Simulation summary

1. 2H-WSe2 (P63/mmc), N on Se's site next to interstitial H, 2H polytype, at the measured lattice, charge 0, C3v symmetry, local vibrational mode: the highest of 5, mainly a stretch of N-H: r²SCAN anharmonic fundamental wavenumber (along this mode alone) 3305 cm-1, anharmonic first-overtone wavenumber 6451 cm-1, anharmonic fundamental wavenumber (with D in place of H) 2450 cm-1, anharmonic H/D wavenumber ratio 1.349, anharmonic change of the wavenumber (from the harmonic one) -4.5 %
2. 2H-molybdenum(IV) sulfide (P6_3/mmc), H_i-C_S associate, 2H polytype, at the measured lattice, charge -1, C3v symmetry, local vibrational mode: the highest of 5, mainly a stretch of C-H: r²SCAN anharmonic fundamental wavenumber (along this mode alone) 2963 cm-1, anharmonic first-overtone wavenumber 5794 cm-1, anharmonic fundamental wavenumber (with D in place of H) 2206 cm-1, anharmonic H/D wavenumber ratio 1.343, anharmonic change of the wavenumber (from the harmonic one) -4.2 %